Simulation summary

Compound	Symmetry	System	Method	Remark	Result
Zr5Sn3Se (zirconium tin selenide)	No. 193	-	r²SCAN	-	lattice constant a 8.621 Å; lattice constant c 6.057 Å
amorphous SiO2 on the (010) surface of β-Ga2O3	-	model's 56 O atoms bonded to three Ga in the β-Ga2O3 in a stack	PBEsol on HSE06 geometries	atoms' shifts narrowly missed their lab check; one small model of the interface	mean initial-state O 1s binding-energy shift (relative to the mean line inside the β-Ga2O3) -0.14 eV; lowest initial-state O 1s binding-energy shift (relative to the mean line inside the β-Ga2O3) -0.98 eV; highest initial-state O 1s binding-energy shift (relative to the mean line inside the β-Ga2O3) 0.58 eV
bare W(110) surface	-	C atom (bonded to H, 2 C and Ru; C-C 1.42 to 1.47 Å, C-Ru 2.17 Å) of intact adsorbed Ru(EtCp)2, surface concentration Γ = 0.88 nm⁻²	RPBE ΔSCF on r2SCAN+rVV10 geometries	its lab check passed, but had no case like this; partly dissociated, with a bond stretched by over 18%	core-level C 1s binding energy (from the Fermi level, calibrated to one measured line) 284.21 eV
Si	-	B_Si-In_Si, charge state -1, C_3v symmetry	PBEsol at r2SCAN's lattice	-	mean distance from B to 3 Si neighbours (for the defect's B, 64-site cell, one k-point) 2.032 Å
electron-impact fragmentation of CHClBr gas into the cation CClBr⁺ and the atomic anion H⁻	-	-	CCSD(T)//ωB97X-D3(BJ)	not checked against measurements	thermochemical threshold energy at 0 K 11.94 eV
clean Si(001)-2x1 with its in-plane lattice constant changed by +1.5%	-	reaction N (adatom) + Si (top layer) → N (top layer) + Si (adatom) (incorporation of an adatom), slab model with a 2.44 nm² lateral cell	HSE06-D3(BJ)//r2SCAN+rVV10	not checked against measurements; a bare dimer is flat rather than buckled in some state; its electronic state is in doubt; on this stretched face a flat dimer may be lower	incorporation energy (negative if favourable) 0.03 eV
pristine surface of amorphous InGaZnO4	-	Al atom (in C4H10Al; bonded to 2 C, and to 2 O of the surface) of reacted AlEt3 (split into C4H10Al (on O) and C2H5 (on Ga)), surface concentration Γ = 0.86 nm⁻²	r2SCAN+rVV10	one small patch, and a learned potential made the glass; other products may be lower	shortest bond length Al-C 1.97 Å; longest bond length Al-C 1.99 Å; shortest bond length Al-O (to the surface) 1.76 Å; longest bond length Al-O (to the surface) 1.87 Å; height above the adsorbate-free surface's top heavy atom -0.1 Å
(010)-oriented MnP-type NiSi surface with extra NiSi lattice sites filled at random to a coverage of 0.25 monolayer	-	ensemble average over 2 supercells, each 114 Å² in surface area	r2SCAN + Boltzmann transport	this method missed its lab check on pure metals	diffuseness 1 - p of electron scattering (share of drift momentum lost, 0 if specular) 0.889; added resistivity times thickness per surface of a thick film (averaged over current directions) 19.27 μΩ cm nm; added resistivity times thickness per surface of a thick film (current along [100]) 14.63 μΩ cm nm; added resistivity times thickness per surface of a thick film (current along [001]) 23.91 μΩ cm nm
Sc-Sn compound ScSn2	No. 141	at the r2SCAN equilibrium geometry	r2SCAN + SOC + Boltzmann transport with a constant relaxation time	the same calculation in r2SCAN missed its lab check on Hall coefficients for a constant mean free path; so anisotropic that a polycrystal's value can lie far from the mean	ordinary weak-field Hall coefficient at 295 K (negative if electron-like) (field along a) -2.40 ×10⁻¹⁰ m³/C; ordinary weak-field Hall coefficient at 295 K (negative if electron-like) (field along c) -0.493 ×10⁻¹⁰ m³/C; ordinary weak-field Hall coefficient at 295 K (negative if electron-like) (averaged over directions) -1.76 ×10⁻¹⁰ m³/C
reaction cyclo[CH(SiCl)CHCHCHCH]* → cyclo[CH(Si)CHCHCHCH]* + Cl* on Si-terminated C49-TiSi2(021) (axes a < c < b)	-	-	harmonic transition-state theory on optB88-vdW//rev-vdW-DF2	the same calculation in rev-vdW-DF2 missed its lab check on barriers	log10 of the forward rate constant in s⁻¹ (200 °C) 5.5; log10 of the forward rate constant in s⁻¹ (300 °C) 6.7; log10 of the forward rate constant in s⁻¹ (400 °C) 7.6; log10 of the backward rate constant in s⁻¹ (300 °C, per site at unit coverages) 2.5
CH3C(C)CHC(C)CH3 adsorbed on Ru(0001) precovered with 2.0 CN per nm²	-	1.02 nm² cell	rev-vdW-DF2	this method missed its lab check on clean surfaces	formation energy (against CH4(g) and H2(g)) 4.66 eV; change in adsorption energy from the clean surface (positive if weaker) 0.03 eV
reaction 3 Mo(PF3)6(g) + SiH3CH3(g) → Mo3Si(s) + 18 PF3(g) + H2(g) + CH4(g)	-	-	rev-vdW-DF2	this method missed its lab check, putting depositions too far uphill	electronic reaction energy 7.48 eV; reaction free energy with each gas at 1 bar (200 °C) -6.12 eV; reaction free energy with each gas at 1 bar (300 °C) -8.68 eV; reaction free energy with each gas at 1 bar (400 °C) -11.20 eV
the reaction H2* + Cl* → HCl* + H* on Si-terminated PtSi(011) (axes b < a < c)	-	-	rev-vdW-DF2	this method missed its lab check	activation barrier from the separately adsorbed reactants 1.12 eV
substrate-free Hf0.5Zr0.5O2 film with a thickness of 5 cation layers, cut parallel to the (111) plane of the polar Pca21 crystal	-	polar axis c, Hf and Zr in alternate planes, at -1.5% biaxial strain, with 1 × (OH⁻ added on the positive face and H⁺ added on the negative face) per 44 Å² cell	r2SCAN+rVV10	not checked against measurements	mean bond length of OH bound to 2 cations (at the polarization's positive face) 2.24 Å; mean Bader charge of OH bound to 2 cations (at the polarization's positive face) -0.69 e
cubic rocksalt (B1) AlN with magnesium and zirconium substituting 25% and 25% of the cations, respectively	-	stress-free, Al24Mg12Zr12N48 SQS supercell, one configuration	LDA	the same calculation in r2SCAN+rVV10 missed its lab check	energy relative to the wurtzite phase -36.3 meV per formula unit
breakup of surface-bound CCHCHCCHC into adsorbed CHCCHCHC and a C adatom on the (111) face of rhodium already carrying 6.0 oxygen atoms per square nanometer	-	slab area 1.01 × 10⁻¹⁴ cm² per cell	rev-vdW-DF2	this method missed its lab check on clean surfaces' barriers; the layer rearranges into a higher form than its reference, and a lower one may exist	activation barrier from the adsorbed reactant 1.43 eV; reverse activation barrier from the separately adsorbed products 1.00 eV; energy of the transition state less that on the clean surface, both relative to the gas 1.24 eV
gas-phase ligand exchange Ru(EtCp)(dmpd) + AlH3 → RuH(dmpd) + AlH2(EtCp)	-	dmpd: 2,4-dimethylpentadienyl	r2SCAN-D4//ωB97X-D3(BJ)	not checked against measurements	reaction enthalpy at 298 K 198.2 kJ/mol
ordered Ge0.25Si0.75	No. 115	Cd_Ge defect, chemically ordered alloy	HSE	a further charge may be stable; this method missed its lab check	highest stable charge 0.00 e
polar Pca2₁ Hf0.5Zr0.5O2 with cation-site fractions of 12.5% Gd and 12.5% Nb	-	no applied stress, one quasirandom Hf12Zr12Gd4Nb4O64 supercell, single-domain homogeneous reversal by way of the T phase (P4_2/nmc)	r2SCAN+rVV10	-	mean travel of the anions relative to the cations 0.566 Å; effective charge of an anion over its travel -1.98 e
Se on Ga's site in free-standing monolayer GaSe	-	-	rev-vdW-DF2	such values missed their lab check	transition level above valence band (+1/0) 0.08 eV; transition level below conduction band (+1/0) 1.79 eV; transition level relative to the vacuum level (+1/0) -5.94 eV; transition level above valence band (0/-1) 0.91 eV; transition level below conduction band (0/-1) 0.95 eV; transition level relative to the vacuum level (0/-1) -5.11 eV
(10-10)-oriented β-Si3N4 with HF adsorbed on its bare surface to an areal density of 6.8 nm⁻²	-	periodic surface cell, 1.32 nm² in area	r2SCAN+rVV10	a rebuilt layer, which a real surface needn't reach; from a provisional projection	mean H-N ICOHP (added H bonded to 1 N) -8.80 eV; mean H-N bond order ICOBI (added H bonded to 1 N) 0.86
CInTi2 MAX phase	-	(0001) single crystal, in-plane transport perpendicular to [11-20], fully diffuse surface scattering (p = 0)	r2SCAN + a Boltzmann size-effect model	not checked against measurements; its bulk resistivity comes from a calculation that missed its lab check	thin-film resistivity at 295 K (5 nm thick) 13.5 μΩ cm; thin-film resistivity at 295 K (10 nm thick) 11.2 μΩ cm; thin-film resistivity at 295 K (20 nm thick) 9.81 μΩ cm
Al substituting for Co at the Σ9 (221)[1-10] symmetric tilt grain boundary in fluorite CoSi2	-	solute coverage of one atom per 1.27 nm²	RPBE	not checked against measurements	segregation energy from a substitutional site in bulk CoSi2 (negative if bound) (most stable site) -0.74 eV
2H-MoS2	P63/mmc	Ag on Mo's site	HSE	a charge may not be stable; a further charge may be stable	lowest stable charge -2 e
C	No. 227	F_C defect, charge 0, spin 3/2, about C3v symmetry, nucleus: C with 3 C at 1.47 to 1.48 Å, with the most spin, mean of 3 alike	HSE	a state with opposed spins is lower; not HSE06's ground state	isotropic ¹³C hyperfine coupling a 54.0 MHz; axial ¹³C hyperfine coupling b (A∥ = a + 2b) 27.8 MHz; net spin on the atom (in its Voronoi cell) 0.704 electrons; net s spin on the atom (in its PAW sphere) 0.038 electrons; net p spin on the atom (in its PAW sphere) 0.451 electrons
free pair of neutral oxygen and titanium atoms	-	for the lowest-energy unrestricted determinant found	scalar-relativistic MP2	unlike r2SCAN's	net number of unpaired spins (0.45 Å apart) 0.00
Zn-substituted polar orthorhombic ZrO2 with Zn on 6.25% of cation sites and 3.12% of the O sites vacant to compensate it	-	stress-free, Zr30Zn2O62 SQS supercell, one configuration	GGA-PBEsol	not checked against measurements	Hill bulk modulus 192 GPa; Hill shear modulus 84 GPa
amorphous Al2O3 on amorphous SiO2	-	Al atom (bonded to 4 O at 1.70 to 1.93 Å; 2.6 Å from the defect's centre; 3.0 Å into the amorphous Al2O3 from the interface) at an O vacancy (charge +2; 0.6 Å into the amorphous Al2O3 from the interface) in a stack	r2SCAN ΔSCF on HSE06 geometries	atoms' shifts narrowly missed their lab check; one small model of the interface; the frozen core made Al's shifts 12% off in test molecules	core-level Al 2p binding-energy shift (relative to the mean line inside the amorphous Al2O3 without the defect) 1.35 eV
α-quartz SiO2(0001) with 9.7 geminal silanols per nm², after adsorbing 4.2 HF per nm²	-	1.44 nm² cell	r2SCAN+rVV10	a rebuilt layer, which a real surface needn't reach	mean Bader charge before the modification (lifted surface O bonded to 1 H of the added atoms) -1.49 e; mean Bader charge after the modification (lifted surface O bonded to 1 H of the added atoms) -1.22 e
monolayer α-In2Se3	-	+2% in-plane biaxial strain, relaxed starting from a polar phase, metal coordination number 4 in the lower sublayer and 6 in the upper	GGA-PBEsol	not checked against measurements	valence band maximum relative to the vacuum above -6.439 eV; conduction band minimum relative to the vacuum above -5.713 eV
hydrogen interstitial defect in amorphous In-Ga-Zn oxide of metal composition In:Ga:Zn = 1:1:2	-	-	HSE06 (relaxed in HSE06)	a learned potential made the glass; not checked against measurements; some of its traps are shallow in r2SCAN, and may ionise in a larger cell	standard deviation over sites of the energy as a hydroxyl beside two trapped electrons less that as a hydride (charge -1) 0.33 eV
clean molybdenum (110) surface	-	ordered monolayer of the alkyne C12H5F17 (R-C≡CH → RCC* + ½ H2, R = 1H,1H,2H,2H-perfluorodecyl), Γ = 3.58 molecules nm⁻², 1/cell	r2SCAN+rVV10 on rev-vdW-DF2 geometries	this kind of calculation missed its lab check; such changes were mostly too negative	change in work function on coating 0.62 eV